DFT results

formula & space group & case & functional & remark & top zone-centre optical mode [1/cm] \\
\hline
Sr2AlNbO6 (strontium aluminum niobate) & Fm-3m & +1% (110) biaxial strain, out-of-plane dimension fixed & DFT-r2SCAN & without LO-TO splitting & 826 \\
ordered Sn0.375Ge0.625 & Cm & - & DFT-r2SCAN & without LO-TO splitting & 262 \\
TiIrRuGe & I-4m2 & - & DFT-PBEsol & without LO-TO splitting & 258 \\
YBiO3 & R-3 & under 2 GPa & DFT-PBEsol & without LO-TO splitting & 554 \\
Ca2MgTe3 & Cc & - & DFT-r2SCAN & without LO-TO splitting & 242 \\
hexagonal Pd2Ge & P-62m & (0001) biaxial strain, ε = -3% & HSE12s & without LO-TO splitting & 257 \\
K2BaTa2O7 & I4/mmm & under 8 GPa & DFT-PBEsol & without LO-TO splitting & 838 \\
ZrNbMoIr & F-43m & - & DFT-PBEsol & without LO-TO splitting & 221 \\
Sc3AlO & Pmmm & - & MACE-MPA-0 (machine-learned potential) & without LO-TO splitting & 436 \\
PtCu2Al & F-43m & - & DFT-r2SCAN & without LO-TO splitting & 287 \\
TaCr2Mn & F-43m & - & AM05 & without LO-TO splitting & 285 \\
Cd4HgS4Te & I-4m2 & - & DFT-PBEsol & without LO-TO splitting & 271 \\
Mo8FeW & P-1 & - & PET-OMat-S (machine-learned potential) & not the ground state; without LO-TO splitting & 252 \\
Pt3Al & Pm-3m & -1.5% uniaxial strain along [111] & MACE-MPA-0 (machine-learned potential) & without LO-TO splitting & 202 \\
Cu2In3 & P-3m1 & - & DFT-HSE06 & without LO-TO splitting & 163 \\
Ga2AlPAs2 & I-4m2 & +1.6% biaxial strain in the (001) plane & DFT-PBEsol & without LO-TO splitting & 377 \\
NbRu2Ga & Fm-3m & in the unit cell of VRu2Ga & SevenNet-l3i5 (machine-learned potential) & without LO-TO splitting & 252 \\
β1-Cu3Al & Fm-3m & - & DFT-PBEsol & without LO-TO splitting & 298 \\
Co2AlSi2 & P-3m1 & +1.5% biaxial strain in the (10-10) plane, other dimensions held & DFT-HSE06 & without LO-TO splitting & 408 \\
Al2AsSb & I-42d & +2.4% biaxial strain in the (001) plane & DFT-PBEsol & without LO-TO splitting & 344 \\
PbAl2O4 (lead aluminate) & P6_322 & - & DFT (LDA) & without LO-TO splitting & 1029 \\
Sn5Si7 & Cm & - & DFT-PBEsol & without LO-TO splitting & 466 \\
ordered AlAs0.2Sb0.8 & I-4 & under 0.5 GPa & DFT-PBEsol & without LO-TO splitting & 331 \\
WPd3 & I4/mmm & under 5 GPa & PET-OMat-S (machine-learned potential) & without LO-TO splitting & 218 \\
YScCu & I4mm & - & SevenNet-l3i5 (machine-learned potential) & without LO-TO splitting & 160 \\
B19 TiAu & Pmma & -1% biaxial strain in the (100) plane & DFT-r2SCAN & without LO-TO splitting & 217 \\
antiperovskite Sr3PbO & Pm-3m & - & DFT (LDA) & without LO-TO splitting & 268 \\
SrPt3In2 & P6/mmm & in the unit cell of SrPt3Al2 & DFT-r2SCAN & without LO-TO splitting & 314 \\
CuAuZnGeTe4 & I-4 & - & DFT-PBEsol & without LO-TO splitting & 202 \\
BeCdSSe & Pmm2 & - & PET-OMAD-S (machine-learned potential) & without LO-TO splitting & 514 \\
AlHI & Immm & - & DFT-r2SCAN & doubtful: it relaxed to a cell whose proportions differ from the given one's by over 8%; without LO-TO splitting & 4395 \\
ZnCN2 (zinc cyanamide) & I-42d & -1.5% [110] uniaxial strain, lateral dimensions fixed & DFT-PBEsol & without LO-TO splitting & 2101 \\